Calculated properties

Crystal	Symmetry	System	Theory	Remark	Result
amorphous InGaZnO4 with 6.9 OH per nm²	-	band of the O-H stretch of OH bonded to Ga (one mode per cell) at the reacting site before the step O-H* + O-SiH3* → (O)2SiH2* + H2 (earlier: SiH3(NiPr2) binds at O-H and loses NiPr2 as HNiPr2), 1.2 nm² cell	r2SCAN+rVV10	one small patch, and a learned potential made the glass	mean length of the stretching bonds 0.962 Å; Cartesian force constant between the bond's two atoms (along the bond) 50.0 eV/Å²
CuH adsorbed on Al/Cu-terminated θ-CuAl2(101)	-	-	rev-vdW-DF2	-	net Bader charge on the adsorbate -1.31 e; work function change on adsorption (one adsorbate per 1.41 nm²) 0.01 eV; highest harmonic wavenumber of the adsorbate 1321 cm-1
m-HfO2(001) between two Ti3AlC(001) contacts	-	Ti atom (bonded to 1 O at 2.15 Å, 1 C at 2.15 Å, 1 B at 2.23 Å and 2 Al at 2.78 to 2.88 Å; bonded to the added B; in the electrode's outer plane) at interstitial B (0.6 Å outside the electrode's outer plane) in a stack	PBEsol ΔSCF on r2SCAN geometries	atoms' shifts narrowly missed their lab check; one small model of the interface; the stack's own moments are left out	core-level Ti 2p binding-energy shift (relative to the same atom without the defect) -0.04 eV; initial-state part of the Ti 2p shift (relative to the same atom without the defect) -0.21 eV; final-state (screening) part of the Ti 2p shift (relative to the same atom without the defect) 0.17 eV
Si3N4 (amorphous, 4.3 NH2 + 4.3 NH per nm²)	-	C atom (in a molecule with no bond to the surface; bonded to N and 2 C) of intact adsorbed aniline, coverage 0.86 per nm²	r2SCAN ΔSCF on r2SCAN+rVV10 geometries	not checked against measurements; one small patch, and a learned potential made the glass; the surface is metastable, as it has a lower form	core-level C 1s binding-energy shift (relative to C bonded to N and 2 C in gaseous aniline) -1.45 eV; initial-state part of the C 1s shift (relative to C bonded to N and 2 C in gaseous aniline) -0.40 eV; final-state (screening) part of the C 1s shift (relative to C bonded to N and 2 C in gaseous aniline) -1.05 eV
α-quartz SiO2	P3221	Hf on Si's site next to interstitial Cu, charge 0, spin 1/2, about C1 symmetry	r2SCAN on HSE06 geometries	this charge is never the stable one	net spin on all the Cu atoms 0.44 electrons; net spin on all the Hf atoms 0.18 electrons; net spin on all the O atoms 0.37 electrons; net spin on all the Si atoms 0.01 electrons
molybdenum	#229	decohesion at a (100) layer of magnesium atoms substituting for molybdenum, 2.52 Mg per nm² or 1 per 4 primitive cells of the plane, neutral cell, cut between atomic planes 1.58 Å apart	RPBE on rescaled r2SCAN geometries	not checked against measurements; may be of another magnetic state	change in the rigid work of separation per Mg atom (from the pure crystal's) -2.12 eV; peak traction (in rigid separation, estimated at r2SCAN's peak opening) 33.1 GPa; relative change in the peak traction (from the pure crystal's, estimated at r2SCAN's peak opening) -10.9 %
gas-phase ligand-exchange reaction RuOF4 + SiH2Cl2 → RuH(O)F3 + SiHCl2F	-	-	ωB97X-D3(BJ)	-	Ru-F distance (reacting bond in the first reactant) 1.83 Å; Ru-F Mayer bond order (reacting bond in the first reactant) 0.83; Hirshfeld charge on the Ru in the first reactant 1.00 e; Si-H distance (reacting bond in the second reactant) 1.47 Å; Si-H Mayer bond order (reacting bond in the second reactant) 0.94; Hirshfeld charge on the Si in the second reactant 0.35 e
forward step dmap* + HCOOH* → Hdmap* + HCOO* on copper(111)	-	Hdmap: 1-dimethylamino-2-propanol, dmap: 1-dimethylamino-2-propoxide	harmonic transition-state theory on optB88-vdW//rev-vdW-DF2	the same calculation in rev-vdW-DF2 missed its lab check on barriers; no saddle, as the path falls straight to the products	log10 of the forward rate constant in s⁻¹ (200 °C, per site at unit coverages) 13.0; log10 of the forward rate constant in s⁻¹ (300 °C, per site at unit coverages) 12.9; log10 of the forward rate constant in s⁻¹ (400 °C, per site at unit coverages) 12.8; log10 of the backward rate constant in s⁻¹ (300 °C, per site at unit coverages) 11.5
amorphous In-Ga-Zn oxide (In:Ga:Zn = 2:3:1)	-	O atom (bonded to 1 In and 2 Ga; 2.44 Å from the defect) at an O vacancy holding two H (charge 0; as two H on metals; the missing O was bonded to 1 In and 2 Ga; nearest metals In at 1.9 Å, Ga at 2.0 Å, Ga at 2.5 Å, Ga at 3.2 Å and Ga at 3.6 Å)	DFT-r2SCAN	such values missed their lab check; a learned potential made the glass; includes a lasting rearrangement of the glass	quadrupole coupling C_Q of ¹⁷O 4.89 MHz; field-gradient asymmetry η 0.12
gas-phase reaction TiF(OMe)3 → Ti(OMe)3 + F	-	-	a collision-limit estimate on ωB97M(2)//PBE0-D3(BJ)	not checked against measurements	log10 of an upper bound on the high-pressure rate constant in s⁻¹ (200 °C) -44.1; log10 of an upper bound on the high-pressure rate constant in s⁻¹ (300 °C) -33.2; log10 of an upper bound on the high-pressure rate constant in s⁻¹ (400 °C) -25.6
α-aluminium oxide	-	(Cl_O + Mg_Al) complex, charge +1, spin 1/2, about C1 symmetry, nucleus: Mg with 4 O at 1.86 to 2.22 Å and 1 Cl at 2.32 Å, part of the defect, 2.62 Å from the atom with the most spin	PBEsol on HSE06 geometries	this charge is never the stable one; the isotropic part lacks core polarization	isotropic ²⁵Mg hyperfine coupling a 0.60 MHz; axial ²⁵Mg hyperfine coupling b (A∥ = a + 2b) -0.15 MHz
antipolar orthorhombic Pbca ZrO2 with a titanium cation fraction of 12.5%	-	clamped to the polar phase's (001) plane at 0% biaxial strain, in its own lowest orientation, one quasi-random Zr28Ti4O64 cell	DFT (LDA)	not checked against measurements	energy relative to the polar Pca21 film -8.7 meV per formula unit
monoclinic zirconium oxide	#14	(La_Zr + Si_Zr) complex, in its lowest form at each charge	DFT-r2SCAN	not checked against measurements	relaxation volume (charge -1, Fermi level at the valence band top) 14.5 Å³; relaxation volume (charge -1, Fermi level at the conduction band bottom) 14.4 Å³; slope of the formation energy with tensile biaxial strain in the (001) plane (charge -1, Fermi level at the valence band top) -144 meV/%; slope of the formation energy with tensile strain under uniaxial stress along [100] (charge -1, Fermi level at the valence band top) -166 meV/%
single Ta dopant replacing a host atom 0.3 Å under the Ru(10-11) surface	-	-	RPBE on rescaled rev-vdW-DF2 geometries	the same calculation in rev-vdW-DF2 missed its lab check on pure metals	substitution energy (Ta taken from solid Ta, Ru returned to solid Ru) -0.70 eV; segregation energy (from the like site 4.4 Å deep, negative if this site is favored) 0.05 eV
Ge-Si bond breaking by H2O in the water-solvated Ge(SiH3)(OH)F-SiH3 cluster model of SiGe	-	3 further explicit waters, in pure water, associative path	LC-ωPBE-D3(BJ)/SMD//B3LYP-D4	this method missed its lab check; in ωB97M-V/SMD it lies below a neighboring minimum, so is no barrier from that side	Gibbs energy of the first transition state relative to the separated reactants (Ge-O forms and 2 H transfers, 25 °C) 57.5 kJ/mol; Gibbs energy of the third transition state relative to the separated reactants (2 H transfers, 25 °C) 156.0 kJ/mol
Si–N scission of a water-solvated silicon nitride cluster (Si(NH2)F2-NHSiH3) by H3PO4 in combination with the H3O⁺ cation	-	3 further explicit waters, etchant at 1 mol/L, its parts already together, an alternative to the lowest path found, associative path	r2SCAN-D4/SMD//B3LYP-D4	this method missed its lab check; ωB97M-V's Si-N barriers are far below those from measured etch rates	Gibbs energy barrier at 25 °C (largest rise from the reactants or any minimum reached first) 53.0 kJ/mol